{"formula": "C14 HfAl2", "sg": "P63/mmc", "xc": "vdW-DF2", "E_form [eV atom⁻¹]": -0.42}